freestanding (001)-oriented tetragonal Hf0.5Zr0.5O2 (P42/nmc) thin film with a thickness of 8 cation layers, indexed on a 3.6 × 3.6 × 5.2 Å cell, Hf and Zr in alternate planes, with 2 H2O taken up on each face per 26 Å² cell by r2SCAN+rVV10 (remark: not checked against measurements; it may have no barrier to the lower form; sensitive to the arrangement of H; only metastable) -> layer-resolved ECoN, cation layer 1 from the higher-E_vac surface 7.7, layer-resolved ECoN, cation layer 2 from the higher-E_vac surface 6.6, layer-resolved ECoN, cation layer 3 from the higher-E_vac surface 7.3, layer-resolved ECoN, cation layer 4 from the higher-E_vac surface 7.0, layer-resolved ECoN, cation layer 5 from the higher-E_vac surface 6.9, layer-resolved ECoN, cation layer 6 from the higher-E_vac surface 6.8
unsupported orthorhombic TiO2(001) film (α-PbO2 type, Pbcn, 6 cation layers), indexed on a 4.5 × 5.5 × 4.9 Å cell, 2×1 cell, with 5 H2O taken up on each face per 50 Å² cell by r2SCAN+rVV10 (remark: not checked against measurements) -> effective coordination number (ECoN) of cation layer 1, counted from the surface (average of the two surfaces) 5.5, effective coordination number (ECoN) of cation layer 2, counted from the surface (average of the two surfaces) 5.6, effective coordination number (ECoN) of cation layer 3, counted from the surface (average of the two surfaces) 5.6